Simulation summary

formula; symmetry; theory; remark; mixing energy relative to Ti2FeIr2PdZn2 and Ti2FeIr2PdGa2 in the P-4m2 structure [meV per atom]
Ti4Fe2Ir4Pd2ZnGa3; Fmm2; HSE06; doubtful: it includes the strain energy of another functional's geometry; -73.08